DFT results

We ran r2SCAN meta-GGA on GeSi2C2Sn (I-4m2) and found that its DOS within ~0.2 eV of E_F is 0.079 states/eV per atom.
When SnTaBa2O6 (P4/mmm) (under uniaxial strain of -0.75% in the [110] direction) is calculated with HISS, the DOS within ~0.2 eV of E_F is 0.082 states/eV per atom, the energy relative to the unstrained structure is 0.589 meV/atom and the tension-positive uniaxial stress is -1.804 GPa.
When Cu3RuTi4 (P4mm) is calculated with vdW-DF-cx, the DOS within ~0.2 eV of E_F is 0.876 states/eV per atom.
We ran DFT-LDA on niobium indium carbide (R-3m) and found that its DOS within ~0.2 eV of E_F is 0.451 states/eV per atom and its mean magnitude of the group velocity on the Fermi surface is 4.622 10⁵ m/s.
When Ga2InZnLa (Imm2) (using the LaAuInGa2 cell parameters) is calculated with r2SCAN meta-GGA, the DOS within ~0.2 eV of E_F is 0.273 states/eV per atom, the intraband plasma frequency ω_p (isotropic average) is 3.527 eV and the ⟨ρλ⟩ (orientational average) is 29.73 10⁻¹⁶ Ω m².
When SnInPdMg (P3m1) is calculated with r2SCAN+SOC, the DOS within ~0.2 eV of E_F is 0.339 states/eV per atom and the mean magnitude of the group velocity on the Fermi surface is 8.523 10⁵ m/s.
When ZnGaSn (Fmmm) is calculated with BEEF-vdW, the DOS within ~0.2 eV of E_F is 0.419 states/eV per atom.
We ran r2SCAN+SOC on GaOsMoLi (F-43m) and found that its DOS within ~0.2 eV of E_F is 0.105 states/eV per atom.
When GaB2 (P6/mmm) (on the lattice of AlB2) is calculated with DFT (PBEsol), the DOS within ~0.2 eV of E_F is 0.137 states/eV per atom.
When Rh3La2Ge (R-3m) (-4.5% equibiaxial strain in (0001), other strain components zero) is calculated with WC, the DOS within ~0.2 eV of E_F is 0.528 states/eV per atom.
We ran r2SCAN meta-GGA on InSc2ZnN (P4/mmm) (using the MgSc2InN cell parameters) and found that its DOS within ~0.2 eV of E_F is 0.312 states/eV per atom, its in-plane Drude plasma frequency is 2.986 eV, its ⟨ρλ⟩ (orientational average) is 30.02 10⁻¹⁶ Ω m² and its resistivity–mean free path product in the basal plane is 28.07 10⁻¹⁶ Ω m².
When Hf2CuSb3 (P-4m2) is calculated with r2SCAN meta-GGA, the DOS within ~0.2 eV of E_F is 0.481 states/eV per atom, the Voigt–Reuss–Hill shear modulus is 49.39 GPa, the modulus of elasticity (Hill average) is 127.3 GPa, the elastic tensor component C11 is 150.9 GPa, the elastic tensor component C12 is 77.24 GPa and the elastic tensor component C13 is 68.78 GPa.
When Ge2Bi2O5 (P-3m1) is calculated with r2SCAN meta-GGA, the DOS within ~0.2 eV of E_F is 0.103 states/eV per atom.
When Al2NiPt (P4/mmm) is calculated with TPSS, the DOS within ~0.2 eV of E_F is 0.366 states/eV per atom and the mean magnitude of the group velocity on the Fermi surface is 7.316 10⁵ m/s.
When CuNi2Mg3 (Cmmm) is calculated with DFT (PBEsol) (remark: doubtful), the DOS within ~0.2 eV of E_F is 0.439 states/eV per atom.
We ran DFT (PBEsol) on NiIrBa2O6 (Fm-3m) (ε_biax = +1% in the (001) plane) (remark: doubtful: two programs disagree under PBEsol) and found that its DOS within ~0.2 eV of E_F is 0.338 states/eV per atom and its mean in-plane stress (negative in compression) is 2.016 GPa.